According to harmonic transition-state theory on rev-vdW-DF2, IrF<sub>6</sub>* → IrF<sub>5</sub>* + F* on Ir(211) precovered with 11.0 F/nm² (1.09 nm² of surface per periodic cell) (remark: this method missed its lab check on clean surfaces' barriers; the barrier may be too high, as the path starts above the reactants' lowest state; the layer rearranges into a higher form than its reference, and a lower one may exist; a lower path, on which other bonds change too, may exist; may be too fast, as any rise to the separated fragments isn't counted) has a common logarithm of the reaction probability per surface collision from the gas phase at 300 °C, layer blocking not included of -6.9. According to harmonic transition-state theory on optB88-vdW//rev-vdW-DF2, the elementary step SiHCl<sub>3</sub>* → SiCl<sub>3</sub>* + H* on the F-precovered (5.1 per nm²) Si-terminated IrSi(011) surface, axes b < a < c (1.57 nm² of surface per periodic cell) (remark: the same calculation in rev-vdW-DF2 missed its lab check on clean surfaces' barriers; any barrier to entering the layer is left out; may be too fast, as any rise to the separated fragments isn't counted) has a common logarithm of the reaction probability per surface collision from the gas phase at 300 °C, layer blocking not included of -2.7. At the harmonic transition-state theory on RPBE//rev-vdW-DF2 level, the surface reaction CH<sub>3</sub>OH_ads → CH<sub>3</sub>O_ads + H_ads on Ru(0001) with 5.9 × 10¹⁴ cm⁻² of preadsorbed Cl (1.02 nm² of surface per periodic cell) (remark: any barrier to entering the layer is left out) shows a common logarithm of the reaction probability per surface collision from the gas phase at 300 °C, layer blocking not included of -10.2. At the harmonic transition-state theory on optB88-vdW//rev-vdW-DF2 level, the surface reaction MoOCl<sub>4</sub>_ads → MoCl<sub>4</sub>_ads + O_ads on Mo(110) with 5.3 × 10¹⁴ cm⁻² of preadsorbed CO (1.12 nm² of surface per periodic cell) (remark: the same calculation in rev-vdW-DF2 missed its lab check on clean surfaces' barriers; the saddle has no imaginary mode on a rigid slab; the layer rearranges into a higher form than its reference, and a lower one may exist; any barrier to entering the layer is left out; may be too fast, as any rise to the separated fragments isn't counted; further bonds break past the saddle) shows a common logarithm of the reaction probability per surface collision from the gas phase at 300 °C, layer blocking not included of 0.0. According to harmonic transition-state theory on RPBE//rev-vdW-DF2, the reaction AlH3(N(CH3)3)* → AlH3* + N(CH3)3* on Rh(111) precovered with 1.3 hfac per nm² (1.57 nm² cell, hfac: hexafluoroacetylacetonate) (remark: only an estimate, as no saddle converged; may be too fast, as any rise to the separated fragments isn't counted) has a common logarithm of the reaction probability per surface collision from the gas phase at 300 °C, layer blocking not included of 0.0. At the harmonic transition-state theory on r2SCAN+rVV10//rev-vdW-DF2 level, the elementary reaction Si<sub>2</sub>H<sub>6</sub>* → SiH<sub>3</sub>SiH<sub>2</sub>* + H* on the Si-terminated (111) surface of C54-phase TiSi<sub>2</sub> at a preadsorbed I coverage of 5.9 nm⁻² (1.36 nm² of surface per periodic cell) (remark: the same calculation in rev-vdW-DF2 missed its lab check on clean surfaces' barriers; the layer has a lower arrangement that the search missed; the surface itself rearranges; the layer rearranges into a higher form than its reference, and a lower one may exist; any barrier to entering the layer is left out) shows a common logarithm of the reaction probability per surface collision from the gas phase at 300 °C, layer blocking not included of -6.2. According to harmonic transition-state theory on rev-vdW-DF2, SiHCl<sub>3</sub>* → SiCl<sub>3</sub>* + H* on the Si-terminated Mo<sub>3</sub>Si(110) surface with 3.0 CO/nm² preadsorbed (1.35 nm² of surface per periodic cell) (remark: this method missed its lab check on clean surfaces' barriers; any barrier to entering the layer is left out; may be too fast, as any rise to the separated fragments isn't counted) has a common logarithm of the reaction probability per surface collision from the gas phase at 300 °C, layer blocking not included of -0.3. According to harmonic transition-state theory on rev-vdW-DF2, the reaction AlCl₃* → AlCl₂* + Cl* on Al-terminated Al₃Ti(110) precovered with 8.6 CH₃ per nm² (in-plane cell area 1.4 nm²) (remark: this method missed its lab check on clean surfaces' barriers; the layer has a lower arrangement that the search missed; the barrier may be far too high, as the path may not begin at the reactant's lowest pose; the surface itself rearranges; counts from the reactant's rearranged layer; the top may be too high, as its layer is in a higher form than the reactant's; the layer is metastable; only an estimate, as no saddle converged; may be too fast, as any rise to the separated fragments isn't counted) has a common logarithm of the reaction probability per surface collision from the gas phase at 300 °C, layer blocking not included of -16.6. According to harmonic transition-state theory on r2SCAN+rVV10//rev-vdW-DF2, the surface step SiI<sub>3</sub>N(C(CH<sub>3</sub>)(NCH(CH<sub>3</sub>)<sub>2</sub>))(CH(CH<sub>3</sub>)<sub>2</sub>)* → SiI<sub>3</sub>* + iPr-amd* on Ni/Si-terminated NiSi (010) (cell setting b < a < c) (iPr-amd: N,N'-diisopropylacetamidinate) (remark: the same calculation in rev-vdW-DF2 missed its lab check on barriers; the surface itself rearranges; a lower path, on which other bonds change too, may exist; only an estimate, as no saddle converged; further bonds break past the saddle) has a log10 of the reactive sticking coefficient at 300 °C of -2.6. According to harmonic transition-state theory on RPBE//rev-vdW-DF2, the elementary step SiH<sub>3</sub>N(CH<sub>3</sub>)<sub>2</sub>* → SiH<sub>2</sub>N(CH<sub>3</sub>)<sub>2</sub>* + H* on the F-precovered (5.1 per nm²) Si-terminated PtSi(011) surface, axes b < a < c (1.58 nm² of surface per periodic cell) (remark: the surface itself rearranges; the layer rearranges into a higher form than its reference, and a lower one may exist; any barrier to entering the layer is left out; DFT didn't follow the whole path; may be too fast, as any rise to the separated fragments isn't counted) has a common logarithm of the reaction probability per surface collision from the gas phase at 300 °C, layer blocking not included of -16.0. At the harmonic transition-state theory on r2SCAN+rVV10//rev-vdW-DF2 level, the reaction SiH2I2* → SiH2I* + I* on Co/Si-terminated CoSi(100) precovered with 8.5 Cl per nm² (1.17 nm² cell) (remark: the same calculation in rev-vdW-DF2 missed its lab check on clean surfaces' barriers; the saddle has no imaginary mode on a rigid slab; the surface itself rearranges; the layer rearranges into a higher form than its reference, and a lower one may exist; the barrier may be too low, as DFT didn't follow the whole path; the slab's lower magnetic state isn't used) shows a common logarithm of the reaction probability per surface collision from the gas phase at 300 °C, layer blocking not included of -23.8. At the harmonic transition-state theory on r2SCAN+rVV10//rev-vdW-DF2 level, the reaction Ru(C6H6)(chd)* → Ru(cyclo[CH2CHCHCHCHCH])(C6H6)* + H* on Al-terminated RuAl(100) precovered with 6.2 CH3 per nm² (1.61 nm² cell, chd: 1,3-cyclohexadiene) (remark: the same calculation in rev-vdW-DF2 missed its lab check on clean surfaces' barriers; any barrier to entering the layer is left out; may be too fast, as any rise to the separated fragments isn't counted) shows a common logarithm of the reaction probability per surface collision from the gas phase at 300 °C, layer blocking not included of -4.7. According to harmonic transition-state theory on optB88-vdW//rev-vdW-DF2, the reaction WOCl4* → WCl4* + O* on Si-terminated tetragonal WSi2(112) precovered with 4.8 CH3 per nm² (1.24 nm² cell) (remark: the same calculation in rev-vdW-DF2 missed its lab check on clean surfaces' barriers; may be too fast, as any rise to the separated fragments isn't counted) has a common logarithm of the reaction probability per surface collision from the gas phase at 300 °C, layer blocking not included of -8.3. At the harmonic transition-state theory on rev-vdW-DF2 level, the reaction Cu(hfac)(cod)* → Cu(cod)* + hfac* on Al-terminated θ-CuAl2(001) precovered with 21.9 Cu per nm² (1.83 nm² cell, cod: 1,5-cyclooctadiene, hfac: hexafluoroacetylacetonate) (remark: this method missed its lab check on clean surfaces' barriers; the saddle has no imaginary mode on a rigid slab; the surface itself rearranges; counts from the reactant's rearranged layer; the layer is metastable; an earlier saddle may be higher; may be too fast, as any rise to the separated fragments isn't counted) shows a log10 of the reactive sticking coefficient at 300 °C of 0.0. At the harmonic transition-state theory on rev-vdW-DF2 level, AlI<sub>3</sub>(ads) → AlI<sub>2</sub>(ads) + I(ads) on Me-amd-precovered (2.5 nm⁻²) Al/Sc-terminated Al<sub>3</sub>Sc(111) (2.03 nm² cell, Me-amd: N,N'-dimethylacetamidinate) (remark: this method missed its lab check on clean surfaces' barriers; may be too fast, as any rise to the separated fragments isn't counted) shows a common logarithm of the reaction probability per surface collision from the gas phase at 300 °C, layer blocking not included of 0.0. According to harmonic transition-state theory on RPBE//rev-vdW-DF2, the elementary step Ni(CO)<sub>4</sub>* ⟶ Ni(CO)<sub>3</sub>* + CO* on NiSi<sub>2</sub>(111) (Si termination) precovered with 2.6 N(CH<sub>3</sub>)<sub>2</sub>/nm² (1.15 nm² of surface per periodic cell) (remark: may be too fast, as any rise to the separated fragments isn't counted) has a common logarithm of the reaction probability per surface collision from the gas phase at 300 °C, layer blocking not included of -26.2. According to harmonic transition-state theory on RPBE//rev-vdW-DF2, the reaction SiH3Cl* → SiH3* + Cl* on Si-terminated NbSi2(10-12) precovered with 7.8 CH3 per nm² (1.53 nm² cell) (remark: the barrier may be too high, as the path starts above the reactants' lowest state; the surface itself rearranges; the layer rearranges into a higher form than its reference, and a lower one may exist; may include a further rebuilding of the surface; the barrier may be too low, as DFT didn't follow the whole path) has a common logarithm of the reaction probability per surface collision from the gas phase at 300 °C, layer blocking not included of -19.3. At the harmonic transition-state theory on RPBE//rev-vdW-DF2 level, SiH<sub>3</sub>N(CH<sub>3</sub>)<sub>2</sub>* → SiH<sub>2</sub>N(CH<sub>3</sub>)<sub>2</sub>* + H* on the Si-terminated TaSi<sub>2</sub>(10-12) surface with 3.9 N(CH<sub>3</sub>)<sub>2</sub>/nm² preadsorbed (1.53 nm² of surface per periodic cell) (remark: the layer rearranges into a higher form than its reference, and a lower one may exist; any barrier to entering the layer is left out; no saddle, as the path falls straight to the products; may be too fast, as any rise to the separated fragments isn't counted) shows a common logarithm of the reaction probability per surface collision from the gas phase at 300 °C, layer blocking not included of -18.2. At the harmonic transition-state theory on r2SCAN+rVV10//rev-vdW-DF2 level, dissociation of adsorbed MoBr<sub>4</sub> into MoBr<sub>3</sub>* and Br* on Si-terminated MoSi<sub>2</sub>(112) (tetragonal phase) bearing 6.5 CH<sub>3</sub> per nm² (1.24 nm² of surface per periodic cell) (remark: the same calculation in rev-vdW-DF2 missed its lab check on clean surfaces' barriers; the layer has a lower arrangement that the search missed; the surface itself rearranges; the layer rearranges into a higher form than its reference, and a lower one may exist; may include a further rebuilding of the surface; may be too fast, as any rise to the separated fragments isn't counted) shows a common logarithm of the reaction probability per surface collision from the gas phase at 300 °C, layer blocking not included of -14.7.